Task: estimate the r²SCAN result for Ag6 At1 Cl5 (C2/m).
Answer: distance to the next valence band 0.05 eV

Task: estimate the r2SCAN+rVV10 result for C10H15N3O5 (P21).
Answer: distance to the next valence band 0.00 eV

Task: estimate the r2SCAN+rVV10 result for Au1 Br2 Li1 (R-3m).
Answer: distance to the next valence band 0.00 eV

Task: estimate the r²SCAN result for B6 Ba1 K1 O12 Y1 (R3).
Answer: distance to the next valence band 0.16 eV

Q: What does r2SCAN+rVV10 give for Ag2In2SeS3 (C2)?
A: The distance to the next valence band is 0.10 eV.

Task: estimate the r2SCAN+rVV10 result for Lu1 Na1 Se2 (R-3m).
Answer: distance to the next valence band 0.00 eV

Task: estimate the r2SCAN+rVV10 result for Ag1 N1 Sr2 (R-3m).
Answer: distance to the next valence band 0.47 eV

Task: estimate the r2SCAN+rVV10 result for Ba2 Ca1 S6 Sr3 (C2/m).
Answer: distance to the next valence band 0.00 eV

Task: estimate the r2SCAN+rVV10 result for Bi2 K3 Sc1 Se6 (C2/m).
Answer: distance to the next valence band 0.34 eV

Q: What does r²SCAN give for Li1 O4 P1 Pb1 (Pna21)?
A: The distance to the next valence band is 0.00 eV.

Q: What does r²SCAN give for BeInAlSe4 (I-4)?
A: The distance to the next valence band is 0.00 eV.

Task: estimate the r²SCAN result for F6 Ga1 Sr1 Tl1 (P312).
Answer: distance to the next valence band 1.43 eV

Task: estimate the r²SCAN result for Ca2 Cu1 Li1 N2 (P42/mnm).
Answer: distance to the next valence band 0.00 eV

Q: What does r2SCAN+rVV10 give for C16H16O2 (P21/c)?
A: The distance to the next valence band is 0.00 eV.

Q: What does r2SCAN+rVV10 give for Li2HgSnSe4 (I-42m)?
A: The distance to the next valence band is 0.00 eV.

Q: What does r2SCAN+rVV10 give for I6 In1 Rb2 Sm1 (R3)?
A: The distance to the next valence band is 0.95 eV.

Q: What does r²SCAN give for RaAl(BO3)F2 (P63/m)?
A: The distance to the next valence band is 0.00 eV.

Q: What does r²SCAN give for Ag1 Co1 S2 (P63/mmc)?
A: The distance to the next valence band is 0.00 eV.

Task: estimate the r²SCAN result for B4 Ba1 O7 (Pmn21).
Answer: distance to the next valence band 0.00 eV

Q: What does r2SCAN+rVV10 give for C6H15ClN2O (P21)?
A: The distance to the next valence band is 0.04 eV.

Q: What does r2SCAN+rVV10 give for ordered K1.5Na0.5CeS3 (C2/m)?
A: The distance to the next valence band is 0.00 eV.

Q: What does r²SCAN give for Ce1 N6 Sr3 Th2 (C2/m)?
A: The distance to the next valence band is 0.01 eV.

Task: estimate the r2SCAN+rVV10 result for C6H6N2O4S (P21).
Answer: distance to the next valence band 0.00 eV

Task: estimate the r²SCAN result for ordered Mg0.5Hg0.5S (Cm).
Answer: distance to the next valence band 0.00 eV